Relaxed structures from a DFT study of As substituting for Si at the coincidence interface of C54 TiSi2(001) with N-terminated wurtzite AlN(000-1)

They can include metastable forms and reference structures, such as a clean host or a free molecule. Learned potentials proposed many of the starting structures, and made any amorphous part.

A slab (Al36AsN36Si53Ti27, net moment 5.6 μB), relaxed in r2SCAN with the first 30 atoms held:
153
Lattice="9.5153 0 0 4.7153 8.2648 0 0 0 36.82" pbc="T T F"
N 11.582 5.033 13.535
N 3.676 2.253 13.556
N 5.257 5.02 13.551
N 8.428 5.037 13.63
N 9.986 7.765 13.648
N 6.824 7.767 13.685
N 6.841 2.275 13.767
N 10.032 2.282 13.76
N 13.161 7.754 13.779
Al 3.707 0.455 14.214
Al 2.186 3.245 14.186
Al 5.184 3.232 14.203
Al 3.673 5.826 14.19
Al 6.824 5.908 14.205
Al 10.04 5.924 14.163
Al 0.548 0.425 14.349
Al 6.831 0.414 14.312
Al 8.44 3.239 14.296
Si 3.765 4.089 16.39
Si 3.748 1.201 16.672
Si 6.241 5.48 16.676
Si 10.752 5.456 16.682
Si 6.358 0.007 16.789
Ti 6.246 2.646 16.754
Ti 10.914 2.659 16.809
Si 8.569 3.918 16.786
Ti 8.534 6.824 16.816
Ti 13.298 6.858 16.801
Si 6.066 8.249 16.817
Si 8.641 1.272 16.925
N 3.696 0.432 6.53
N 8.441 3.187 6.5
N 3.668 5.942 6.546
N 0.526 0.437 6.556
N 6.869 0.432 6.555
N 2.096 3.186 6.564
N 5.265 3.187 6.576
N 6.841 5.941 6.558
N 10.013 5.938 6.577
Al 3.642 2.225 6.866
Al 6.912 2.297 6.881
Al 10.008 2.321 6.859
Al 8.394 4.972 6.863
Al 11.655 5.005 6.869
Al 5.235 5.071 6.87
Al 13.173 7.72 6.883
Al 6.877 7.772 6.861
Al 9.947 7.809 6.882
N 6.842 2.248 8.829
N 10.021 2.239 8.833
N 3.698 2.281 8.842
N 5.267 4.997 8.842
N 8.436 5.027 8.835
N 11.573 5.025 8.845
N 6.79 7.783 8.83
N 10.028 7.77 8.831
N 13.168 7.815 8.829
Al 3.69 0.428 9.231
Al 3.666 5.951 9.218
Al 0.517 0.438 9.348
Al 6.874 0.435 9.345
Al 2.084 3.178 9.251
Al 5.274 3.177 9.316
Al 8.442 3.177 9.265
Al 6.841 5.947 9.27
Al 10.006 5.944 9.311
N 3.693 0.416 11.196
N 2.082 3.177 11.205
N 5.286 3.175 11.235
N 3.671 5.964 11.188
N 6.847 5.952 11.211
N 10.001 5.952 11.223
N 0.515 0.435 11.294
N 6.877 0.437 11.29
N 8.438 3.177 11.253
Al 5.259 5.029 11.65
Al 11.599 5.026 11.628
Al 3.679 2.254 11.652
Al 8.423 5.027 11.694
Al 6.833 7.773 11.733
Al 9.986 7.777 11.713
Al 6.856 2.273 11.764
Al 10.032 2.275 11.756
Al 13.174 7.762 11.775
Si 4.941 3.351 18.818
Ti 12.134 4.735 18.781
Ti 5.008 0.601 18.871
Si 2.697 1.998 18.872
Si 7.398 1.991 18.928
Si 9.737 3.336 18.929
Ti 7.375 4.737 18.891
Si 5.035 6.124 18.876
Si 9.793 6.128 18.887
Si 7.311 7.479 18.908
Si 12.083 7.475 18.919
Ti 9.78 0.596 19.03
Ti 2.628 0.614 21.032
Si 5.044 2.016 20.996
Si 2.587 3.356 20.988
Ti 5.006 4.72 21.022
Ti 9.748 4.748 21.039
Si 7.401 6.13 21.043
Si 12.174 6.093 21.005
Si 9.71 7.483 21.02
Ti 7.41 0.591 21.054
Si 9.791 2.019 21.088
Si 7.345 3.344 21.051
Si 4.956 7.433 21.086
Si 6.167 1.311 23.133
Ti 3.82 2.68 23.133
Si 10.985 4.033 23.14
Ti 10.94 6.79 23.133
Si 8.576 8.186 23.134
Si 1.417 1.274 23.18
Ti 8.565 2.676 23.197
Si 6.228 4.085 23.196
Si 3.778 5.408 23.161
Si 8.522 5.406 23.168
Ti 6.187 6.794 23.194
Si 13.347 8.19 23.191
Si 3.795 1.256 25.232
Si 10.914 5.358 25.229
Si 10.914 8.224 25.191
Si 8.57 1.29 25.328
Ti 6.184 2.663 25.323
Ti 10.964 2.67 25.322
Si 3.865 4.08 25.293
Si 8.557 4.09 25.344
Ti 8.538 6.813 25.288
Ti 13.336 6.795 25.338
Si 6.182 8.207 25.326
Si 6.139 5.404 25.392
Si 9.76 6.041 27.326
Ti 5.025 0.61 27.356
Si 2.79 1.889 27.391
Ti 12.129 4.678 27.442
As 12.086 7.4 27.396
Ti 9.792 0.678 27.514
Si 7.39 2.015 27.482
Si 4.972 3.434 27.497
Si 9.7 3.381 27.468
Si 7.286 7.538 27.483
Ti 7.405 4.739 27.642
Si 5.052 6.119 27.641
Si 1.66 2.664 29.268
Si 8.577 6.834 29.354
Ti 6.767 0.324 29.454
Si 6.259 2.981 29.487
Ti 10.22 4.944 29.54
Si 12.575 6.158 29.587
Ti 8.723 2.376 29.662
Si 13.932 8.051 29.922
Si 7.743 4.723 30.323
